DFT-PBEsol run on L12 TiAl3 (Pm-3m), +1% uniaxial strain along [110] finished: lowest q = 0 optical phonon frequency ν_opt (minus sign if imaginary) = 257.1 1/cm